Simulation summary

Na3CdH5 (I4/mcm, #140) / DFT (PBEsol) / formation energy from the elements: -0.10 eV/atom
KCa2InI6 (R3) / TASK / theoretical direct gap E_g,dir: 4.666 eV
NiCu (I4_1/amd, #141) / DFT (r2SCAN) / crystal density: 9.341 g/cc / average nearest-neighbor distance: 2.481 Å / lattice parameter a: 3.531 Å / c lattice constant: 6.971 Å / average distance from the Ni site to its 12 nearest neighbors: 2.486 Å
MnCr2Te4 (P-1) / PET-OMat-S (machine-learned potential) / Debye temperature Θ_D from the average sound velocity: 228.2 K
MoPd4 (I4/m, #87), biaxially strained by +3% in the (001) plane, cell otherwise fixed / MEAM (force field) / strain energy per atom: 33.38 meV atom⁻¹ / mean biaxial stress (tension positive): 11.04 GPa
B2NP (I-42d, #122), P = 6 GPa / M08-SO / theoretical band gap: 5.85 eV
Ag2Cu3 (C2/m) / MACE-MPA-0 (machine-learned potential) / modulus of rigidity (Hill average): 27.02 GPa / Young's modulus (Voigt–Reuss–Hill average): 74.78 GPa / Poisson's ratio (Voigt–Reuss–Hill average): 0.384 / longitudinal wave speed c_L in a polycrystal: 3.925 km/s / transverse acoustic velocity v_T in polycrystalline form: 1.705 km/s / Debye temperature Θ_D from the average sound velocity: 235.0 K
1T-platinum ditelluride / rVV10 (remark: doubtful) / ⟨v_F⟩: 5.023 10⁵ m/s
Mg2SnGeP4 (I-4, #82) / revPBE0 / theoretical band gap: 2.99 eV
Pt2AgZn (P4/mmm, #123) / DFT (PBEsol) / room-temperature resistivity: 3.4 μΩ cm
CsBrCl (C2/m, #12) / hybrid DFT (HSE06) / atomic volume: 44.2 Å³ per atom
Cd3Zn3SeTe5 (P3m1, #156), uniaxial strain ε = +3% along [0001] / PET-MAD-S 1.6+D3(BJ) (machine-learned potential) / strain energy per atom: 6.058 meV atom⁻¹ / axial stress under uniaxial loading (tensile positive): 2.174 GPa